DFT results

HfZrO4 (Pc), La on Hf's site next to Ta on Hf's site, polar orthorhombic phase, Hf and Zr in alternate (001) planes, charge +1, spin 1/2, about C1 symmetry | PBEsol on HSE06 geometries (remark: a lower, rearranged state exists) | combined contribution of all hafnium atoms to the net spin magnetisation: -0.01 electrons | combined contribution of all lanthanum atoms to the net spin magnetisation: 0.04 electrons | combined contribution of all oxygen atoms to the net spin magnetisation: 0.98 electrons | combined contribution of all tantalum atoms to the net spin magnetisation: 0.00 electrons | combined contribution of all zirconium atoms to the net spin magnetisation: 0.00 electrons
substitutional As on the Si sublattice at the (211) twin boundary in C11b MoSi₂, 0.85 nm² per solute atom | DFT-r2SCAN (remark: not checked against measurements) | minimum segregation energy over all sites, relative to a substitutional site in bulk MoSi₂ (negative if bound): -0.44 eV
the aqueous cleavage of the Si-O bond of SiF3-OGe(OH)3 (a cluster model of SiGe's oxide) by water (helped by H3PO4), 3 further explicit waters, etchant at 1 mol/L, associative path | r2SCAN-D4/SMD//B3LYP-D4 (remark: this method missed its lab check) | ΔG(separated reactants → product complex) at 25 °C: 17.1 kJ/mol
indium zinc oxide (amorphous, 5 In per 1 Zn), O atom (neighbours In at 2.05 Å (which has 4 O), In at 2.15 Å (5 O), In at 2.25 Å (5 O), In at 2.38 Å (6 O); 2.63 Å from the defect) at an O vacancy (charge +2; the missing O was bonded to 2 In and 2 Zn; nearest metals Zn at 2.3 Å, In at 2.4 Å, In at 2.4 Å, Zn at 2.7 Å and In at 3.8 Å), broadening of 1 eV, energy axis shifted so the ZnO peak matches experiment | LAK with a full core hole on r2SCAN geometries (remark: such values missed their lab check; a learned potential made the glass) | O K-edge absorption threshold (taken at a cross-section of 0.25 Mb): 530.96 eV | center of mass of the O K-edge XAS spectrum between 528 and 548 eV: 538.19 eV | position of the 1st of 3 absorption peaks at the O K edge: 532.9 eV | energy of the 2nd of 3 maxima in the oxygen K-edge X-ray absorption spectrum: 538.2 eV | O K-edge absorption peak energy (3rd of 3 peaks): 540.8 eV
molybdenum at the coincidence-lattice interface of copper (111) with the titanium-terminated (111) face of TiN, Γ = 1/0.66 atoms/nm², 4:3 interface supercell, twisted by 30°, TiN lattice strained -2.4% and -2.4% | DFT-PBEsol (remark: the same calculation in r2SCAN missed its lab check; an idealized interface, with no sites tried inside the TiN; the conductor would break within itself first) | Rice-Wang change in work of separation per solute atom, solute on the Cu fracture surface (negative if embrittling): 0.92 eV
O vacancy–N complex near the amorphous Al₂O₃/bixbyite In₂O₃(001) interface, at a depth of 2.4 Å from interface 1 in bixbyite In₂O₃ | HISS (remark: one site in one model; the defect moves or rebonds away from this site; includes a wider rearrangement of the stack; an unsure charge correction; the same calculation in HSE06 missed its lab check) | position of the +4/0 defect level above the bixbyite In₂O₃ valence band maximum: 2.41 eV
ruthenium (Fm3̄m, no. 225), tensile axis ∥ [110], all other σij = 0 | RPBE (remark: past the first instability in r2SCAN) | true stress at 17.5% elongation: 33.7 GPa
adsorbate-free Ta(110), band of the symmetric Ta-C stretch of CH bonded to two C and two Ta (mixed with the skeletal bend at CH bonded to two C and two Ta; the higher in wavenumber of 2 such; one mode per cell) at the reacting site after the step RuCp2 → Ru(C5H5)* + C5H5*, in-plane cell area of 1.2 nm² | DFT-PBEsol (remark: such values missed their lab check in r2SCAN+rVV10; the product may have lower forms) | harmonic vibrational frequency: 400 1/cm
baddeleyite-type hafnium oxide, Si–W complex (Si(Hf)–W(Hf)), spin magnetic moments of 1 and 2 μB in charge states -1 and -2, respectively, metastable in charge state -1 | HISS (remark: may be a broken-symmetry spin state) | ΔQ (-1/-2): 3.63 amu^½ Å | maximum atomic displacement between charge states -1 and -2: 0.35 Å
amorphous In-Zn oxide (In:Zn = 1:2), In atom (bonded to 5 O at 2.08 to 2.28 Å), defect-free, quenched sample 6 | HSE06 on r2SCAN geometries (remark: such values missed their lab check, which had only other elements; a learned potential made the glass) | ¹¹⁵In quadrupolar coupling constant C_Q: 313 MHz
hydroxylated α-cristobalite SiO₂(101) (single silanols, 4.9 OH/nm²), reaction O-Sn(NMe2)3* + H2O2 → O-Sn(NMe2)2(OOH)* + HNMe2 (co-reactant's ligand exchange; following O-H* + Sn(NMe2)4 → O-Sn(NMe2)3* + HNMe2; the grafted Sn is bonded to one O of the surface), in-plane supercell area of 1.63 nm² | transition-state theory on rev-vdW-DF2//r2SCAN+rVV10 (remark: r2SCAN+rVV10 missed its lab check on barriers; the products lie above the transition state) | log10 surface reaction rate constant (s⁻¹, from the adsorbed state, 100 °C): 10.6 | log10 surface reaction rate constant (s⁻¹, from the adsorbed state, 200 °C): 10.7 | log10 surface reaction rate constant (s⁻¹, from the adsorbed state, 300 °C): 10.7 | log10 surface reaction rate constant (s⁻¹, from the adsorbed state, 400 °C): 10.8
wurtzite gallium nitride (P6₃mc, no. 186), Cd–F complex (Cd(Ga)–F(N)), charge +1, atom: Cd with 3 N at 2.13 to 2.14 Å and 1 F at 2.39 Å, part of the defect | PBEsol ΔSCF on r2SCAN geometries (remark: such values missed their lab check, which had only other elements) | Cd 3d core-level binding energy shift relative to substitutional Cd on the Ga site in charge state -1: 1.40 eV
cyclo[C(CH₂CH₃)(SiH₃)CHCHCHCH]* → EtCp* + SiH₃* on Co/Si-terminated CoSi₂(110) | harmonic transition-state theory on rev-vdW-DF2 (remark: this method missed its lab check on barriers; a lower path, on which other bonds change too, may exist; it probably has a faster way to split) | log10 of the forward rate constant in s⁻¹ at 200 °C: -7.9 | log10 of the forward rate constant in s⁻¹ at 300 °C: -4.2 | log10 of the forward rate constant in s⁻¹ at 400 °C: -1.5 | log10(k_rev/s⁻¹) at 300 °C, per site at unit coverages: -10.4 | log10 of the reactive uptake coefficient per gas-surface collision at T = 300 °C: -9.5
amorphous form of Ga₂O₃, O atom (bonded to 3 Ga; 3.95 Å from the defect) (the higher in shift of 2 such) at interstitial H (charge +1; as a hydroxyl; nearest metals Ga at 2.4 Å, Ga at 2.5 Å, Ga at 2.7 Å, Ga at 3.0 Å and Ga at 3.5 Å) | DFT-r2SCAN (remark: not checked against measurements; a learned potential made the glass; includes a lasting rearrangement of the glass; without the cell's charged background, about 0.2 eV higher per unit of positive charge; with the core hole its sign may differ) | initial-state O 1s binding energy relative to the average for oxygen in the defect-free film: -0.28 eV | initial-state O 1s core-level binding energy shift relative to the same atom in the defect-free structure: 0.25 eV
iridium oxide (P4₂/mnm, no. 136), vacancy-assisted La migration, Ir-site substitutional–vacancy pair, vacancy also on the Ir site | DFT-r2SCAN (remark: not checked against measurements; a structure wasn't relaxed in its final electronic state; the host rearranges differently round the pair and the lone vacancy) | vacancy–solute binding energy, positive for attraction: 1.30 eV
peracetic acid oxidation of the Ge–Ge bond of the Ge model cluster Ge(GeH₃)(OH)₂–GeH₃ in water, 3 additional explicit water molecules, 1 M etchant, stepwise oxidation | B3LYP-D4/C-PCM (remark: this method missed its lab check; B3LYP-D4 and ωB97M-V disagree, so the saddle may be misplaced; ωB97M-V's barriers for Ge and SiGe are far above those from measured etch rates) | free-energy increase ΔG at 25 °C between the two states identified by ωB97M-V as setting the barrier: 71.1 kJ/mol